Calculated properties

Al_i in alpha-alumina (spin magnetic moments of 0 and 1 μB in charge states -1 and -2, respectively, metastable in charge state -1) was studied in HISS + one-dimensional multiphonon theory with HSE06 coupling (remark: a lower electronic state was found; other routes probably dominate; such values missed their lab check badly, and real capture can be far faster), where its direct multiphonon capture cross-section at 300 K (electron capture at charge -1) equals 4.6e-22 cm².